First-principles data

HSE06 hybrid DFT predicts that Mg4ZnIn5 in #123 has a theoretical band gap of 0.0 eV.

r2SCAN meta-GGA gives a (110)-oriented Sc3AuIn2 surface in #123 (film thickness 9.4 Å) a theoretical band gap of 0.0 eV.

vdW-DF-cx predicts that the (100) surface of IrRhCo2 in I-4m2 (3.6 Å film) has a theoretical band gap of 0.0 eV.

DFT (PBEsol) predicts that CaNi4Si6 in #121 has a theoretical band gap of 0.0 eV.

HSE06 hybrid DFT predicts that GaAl4P2Sb3 in Imm2 has a theoretical band gap of 1.3 eV.

HSE06 hybrid DFT predicts that a (110)-oriented TaPtCuZn surface in #216 (film thickness 17.4 Å) has a theoretical band gap of 0.0 eV.

HSE06 hybrid DFT gives a (001)-oriented Ta5Mo2 surface in #12 (film thickness 14.3 Å) a theoretical band gap of 0.0 eV.

r²SCAN+rVV10 gives BaSrCrO4 in P21/m a theoretical band gap of 1.5 eV.

HSE06 hybrid DFT predicts that a (110)-oriented MgS2 surface in #205 (film thickness 8.6 Å) has a theoretical band gap of 3.0 eV.

DFT (PBEsol) gives strontium iron niobate (Sr2FeNbO6) in #14 (remark: not the ground state) a theoretical band gap of 0.0 eV. Experiment gives Sr2FeNbO6 (cubic double perovskite, Fm-3m) a band gap of 2.06 eV.

HSE06 hybrid DFT gives Sc6ZnSe5 in #12 a theoretical band gap of 0.0 eV.

DFT (PBEsol) gives TiPt2Zn2 in C2/m a theoretical band gap of 0.0 eV.

HSE06 hybrid DFT gives a (010)-oriented LaMoO4 surface in #15 (film thickness 11.4 Å) a theoretical band gap of 1.2 eV.

DFT (PBEsol) gives calcium nitride (Ca3N2) in #164 a theoretical band gap of 1.8 eV. As measured, Ca3N2 (α, anti-bixbyite, Ia-3) has a band gap of 1.55 eV.

DFT (PBEsol) predicts that Ir2CoGe4 in #12 has a theoretical band gap of 0.0 eV.

TM predicts that Co2AuCuSn4 in #164 has a theoretical band gap of 0.0 eV.

HSE06 hybrid DFT gives a (11-20)-oriented SrAuP surface in #194 (film thickness 8.6 Å) a theoretical band gap of 1.0 eV.

HSE06 hybrid DFT gives Na6LaLuAs4 in #12 a theoretical band gap of 1.4 eV.

r2SCAN meta-GGA gives CoCuInSb in Pmn21 a theoretical band gap of 0.0 eV.

DFT (PBEsol) gives AgCuInGaSe2Te2 in C2 a theoretical band gap of 0.0 eV.

PBEsol+DMFT gives a (110)-oriented MoGaO3 surface in #15 (film thickness 13.4 Å) (remark: not the ground state) a theoretical band gap of 0.0 eV.

HSE06 hybrid DFT gives PdPtNi4B2 in #6 a theoretical band gap of 0.0 eV.

WC gives K2Au2ZrS4 in C222 a theoretical band gap of 1.2 eV.

PBEsol+DMFT predicts that MnNi6In in #123 has a theoretical band gap of 0.0 eV.

HSE03 gives a (100)-oriented SrRuRhP2 surface in #119 (film thickness 3.9 Å) a theoretical band gap of 0.0 eV.

r²SCAN+D4 predicts that a (110)-oriented MgAu2Bi surface in #123 (film thickness 9.7 Å) has a theoretical band gap of 0.0 eV.

HSE06 hybrid DFT gives NbCo2Al3 in P4/mmm a theoretical band gap of 0.0 eV.

DFT (PBEsol) predicts that a (11-20) film of RuB (about 7 Å thick) has a theoretical band gap of 0.0 eV.

HSE06 hybrid DFT predicts that InGa4AlSb6 in #8 has a theoretical band gap of 0.8 eV.

HSE06 hybrid DFT gives Ni2Se3 in #148 a theoretical band gap of 0.0 eV.

HSE06 hybrid DFT predicts that a (100)-oriented ZrNiCuSi2 surface in #119 (film thickness 5.6 Å) has a theoretical band gap of 0.0 eV.

BEEF-vdW gives a (100)-oriented film of Ba2In3Bi2 (≈12-Å-thick layer with the outermost Bi substituted by As, indices in the ordered crystal's lattice basis) a theoretical band gap of 0.0 eV.